Calculated properties

Crystal  Symmetry  Case  Functional  Remark  Result
α-quartz SiO2  P3221  Zr on Si's site next to Zr on Si's site, charge -1, spin 1/2, about C1 symmetry, nucleus: Zr with 4 O at 1.97 to 1.99 Å, part of the defect and with the most spin  PBEsol on HSE06 geometries  hardly checked against measurements for such a metal; a lower, rearranged state exists; much of the isotropic part may be the PAW potential's error; the isotropic part is numerically unsure by about 3 MHz; the orbital term is left out, and may be large; the isotropic part lacks core polarization  ⁹¹Zr isotropic hyperfine coupling constant -198 MHz
m-HfO2  -  C–W complex (C_O–W_Hf), charge -2, spin 1, on the O site with 4 Hf at a mean 2.20 Å, about C1 symmetry  DD-PBE0 on HSE06 geometries  -  combined contribution of all carbon atoms to the net spin magnetisation 0.09 electrons; combined contribution of all hafnium atoms to the net spin magnetisation 0.17 electrons; combined contribution of all oxygen atoms to the net spin magnetisation 0.36 electrons; combined contribution of all tungsten atoms to the net spin magnetisation 1.38 electrons
one adsorbed P atom on an Ir(100) substrate  -  -  transition-state theory on r2SCAN+rVV10  this method missed its lab check on barriers  site-to-site jump frequency per path along the easiest direction at 25 °C 1.5e-09 s⁻¹; site-to-site jump frequency per path along the easiest direction at 100 °C 3.2e-05 s⁻¹; site-to-site jump frequency per path along the easiest direction at 250 °C 2.7 s⁻¹; site-to-site jump frequency per path along the easiest direction at 400 °C 1400 s⁻¹
Ru(10-11) with subsurface interstitial B  -  1.5 B atoms/nm², most stable site 2.15 to 4.3 Å deep  rev-vdW-DF2  -  lowest of three vibrational eigenfrequencies with only the B atom free to move 640 cm⁻¹; ν_mid(B) (middle of 3 modes, fixed host) 680 cm⁻¹; frequency ν of the stiffest of the three localized B modes with the host held fixed 698 cm⁻¹
Si(111), with one OH on each top Si atom  -  recoil ejection of Si from the surface, kick along the outward normal to the Si atom, which has 4 Si-Si bonds to the surface and lies 2.92 Å below the highest atom, 1.15 nm² cell at 0 K  r2SCAN  -  ⟨d(Si-Si)⟩ to the surface before the kick 2.35 angstrom